Calculated properties

formula  space group  system  method  remark  result
anatase TiO2 co-doped with 1 Be and 2 Ta on Ti sites per 8 formula units  -  energetically preferred among sampled configurations, mechanically free, P1 structure  DFT (PBEsol)  not checked against measurements  lowest zone-center optical phonon (24-atom cell, no LO-TO splitting) 54 cm-1; highest zone-center optical phonon (24-atom cell, no LO-TO splitting) 918 cm-1
amorphous multicomponent oxide with In, Ga and Zn cations in a mole ratio of 4:2:3  -  O atom (bonded to 4 Zn; 3.80 Å from the defect) at interstitial H (charge +1; as a hydroxyl; nearest metals Zn at 2.4 Å, Zn at 2.5 Å, Zn at 2.6 Å, In at 2.8 Å and In at 3.6 Å)  LAK on r²SCAN geometries  such values missed their lab check; a learned potential made the glass; includes a lasting rearrangement of the glass  quadrupole coupling C_Q of ¹⁷O 1.97 MHz
amorphous HfO2 with 6.7 OH per nm²  -  reaction C5H13O3Si* + H2 → C5H14O3Si + H* at a full inhibitor layer of trimethoxy(propyl)silane (bound by Si(nPr)(OMe)3 + H* → SiC5H13O2* + CH4O; 2.5 per nm²), 1.19 nm² cell  rev-vdW-DF2//r²SCAN+rVV10  r2SCAN+rVV10 missed its lab check on layers' densities and losses; one patch of a glass that a learned potential made; the reference surface relaxed to a lower form  reaction energy (from the separated reactants to the adsorbed products) 1.54 eV; reaction energy (from the separated reactants to the separated products) 2.48 eV; desorption energy of the gaseous product 0.94 eV
In2O3 (bixbyite), (111) surface, no adsorbates  -  reaction In* + 3 Hacac(g) → In vacancy holding 3 H + In(acac)3(g) at a top In atom (originally bonded to 5 O), surface area of 1.78 nm² per cell  rev-vdW-DF2//r²SCAN+rVV10  r2SCAN+rVV10 missed its lab check on which materials etch  overall reaction energy per atom removed -0.76 eV
SiH2CH2CHCH2* → CH2CHCH2* + SiH2* on Si-terminated IrSi(011) (b < a < c)  -  -  harmonic transition-state theory on r²SCAN+rVV10//rev-vdW-DF2  the same calculation in rev-vdW-DF2 missed its lab check on barriers  log10 of the forward rate constant in s⁻¹ (200 °C) 4.6; log10 of the forward rate constant in s⁻¹ (300 °C) 6.4; log10 of the forward rate constant in s⁻¹ (400 °C) 7.6; log10 of the backward rate constant in s⁻¹ (300 °C, per site at unit coverages) 4.7
a-InGaZnO4  -  O atom (bonded to 1 In, 1 Ga and 1 Zn; 3.24 Å from the defect) at an O vacancy (charge 0; the missing O was bonded to 3 In and 1 Ga; nearest metals In at 1.9 Å, In at 2.0 Å, In at 2.5 Å, Ga at 2.5 Å and Ga at 2.9 Å)  LAK on r²SCAN geometries  such values missed their lab check; a learned potential made the glass  quadrupole coupling C_Q of ¹⁷O -4.50 MHz
CO overlayer on Ni(111)  -  in-plane cell area 0.85 nm²  optB88-vdW//rev-vdW-DF2  not checked against measurements; the surface itself rearranges; a forced packing, past saturation  mean adsorption energy per adsorbate (negative if bound) (16.5 per nm²) -1.05 eV
amorphous In-Zn-O with In:Zn = 2:1  -  O atom (bonded to 2 In and 1 Zn; to 3 In and 1 Zn without the defect; 1.82 Å from the defect) at an O vacancy holding one H (charge +1; as H on metal; the missing O was bonded to 3 In and 1 Zn; nearest metals Zn at 2.2 Å, In at 2.2 Å, In at 2.3 Å, In at 2.3 Å and Zn at 3.4 Å)  HSE06 on r²SCAN geometries  such values missed their lab check; a learned potential made the glass  quadrupole coupling C_Q of ¹⁷O 4.74 MHz
the gas-phase reaction In(SiMe3)3 → In(SiMe3)2 + SiMe3  -  -  a collision-limit estimate on CCSD(T)//PBE0-D3(BJ)  not checked against measurements  log10 of an upper bound on the high-pressure rate constant in s⁻¹ (200 °C) -8.5; log10 of an upper bound on the high-pressure rate constant in s⁻¹ (300 °C) -3.6; log10 of an upper bound on the high-pressure rate constant in s⁻¹ (400 °C) -0.2
Ta2AlC  P63/mmc  Cu diffusion via vacancies, Al-site substitutional–vacancy pair, vacancy also on the Al site  r2SCAN meta-GGA  -  magnetic moment of Cu (in the lowest state) 0.0 μB; relaxation volume (in the lowest state) -1.7 Å³; shortest Cu-Ta distance (in the lowest state) 2.83 Å; shortest Cu-Al distance (in the lowest state) 2.96 Å
formation of Al(N(CH3)2)Cl* and N(CH3)2* from Al(N(CH3)2)2Cl* on the RuAl(100) slab terminated by Al atoms  -  -  optB88-vdW//rev-vdW-DF2  the same calculation in rev-vdW-DF2 missed its lab check  activation barrier from the adsorbed reactant 0.99 eV; energy of the transition state relative to the gas-phase reactant -2.27 eV
dissociative ionization of gas-phase CFI2 by electron impact to give CFI⁺ + I + 2e⁻  -  -  B2GP-PLYP-D3(BJ)//ωB97X-D3(BJ)  not checked against measurements  thermochemical threshold energy at 0 K 10.70 eV
an isolated pair of neutral Ni and Sb atoms  -  lowest electronic state found, relative to the separate atoms  scalar-relativistic Hartree-Fock  not checked against measurements  interaction energy (2.2 Å apart) 1.475 eV
Gd–Ga co-doped polar o-phase Hf0.5Zr0.5O2 (Pca2_1) with Gd on 6.25% and Ga on 6.25% of cation sites, compensated by vacancies on 3.12% of O sites  -  zero external stress, random alloy modelled by one Hf14Zr14Gd2Ga2O62 SQS  DFT (PBEsol)  -  mean static permittivity (at fixed strain) 26.0; static permittivity along the long axis a (at fixed strain) 21.1; static permittivity along b (at fixed strain) 26.4; static permittivity along the polar axis c (at fixed strain) 30.4
pristine anatase TiO2(101)  -  etch step *Ti + *OH + HBr(g) → *Ti-Br + H2O(g) (HBr turning OH into H2O; once the site has reacted with 1 HBr), simulation cell of 1.16 nm²  transition-state theory on r²SCAN+rVV10  not checked against measurements; the barrier may be largely the molecule's release from another site; the products lie above the transition state  log10 of the rate of crossing the barrier in s⁻¹ (from the gas at 1 Torr, per free site, 250 °C) 4.4; log10 of the rate of crossing the barrier in s⁻¹ (from the gas at 1 Torr, per free site, 600 °C) 3.8; log10 of the rate constant of crossing the barrier in s⁻¹ (from the adsorbed state, 25 °C) 3.3; log10 of the rate constant of crossing the barrier in s⁻¹ (from the adsorbed state, 250 °C) 7.5; log10 of the rate constant of crossing the barrier in s⁻¹ (from the adsorbed state, 600 °C) 9.8
gas-phase reaction of IrH(CO)3 with NH3 giving the oxidative-addition product IrH2(NH2)(CO)3  -  -  ωB97M-V//ωB97X-D3(BJ)  this method missed its lab check on transition metals' reaction enthalpies  reaction enthalpy at 298 K 17.0 kJ/mol; Gibbs energy of reaction at 100 °C and 1 bar 70.6 kJ/mol; Gibbs energy of reaction at 200 °C and 1 bar 85.2 kJ/mol; Gibbs energy of reaction at 300 °C and 1 bar 99.6 kJ/mol; Gibbs energy of reaction at 400 °C and 1 bar 114.0 kJ/mol